CrB-type GeY by r²SCAN+D3(BJ)+SOC -> average volume per atom 22 Å³ per atom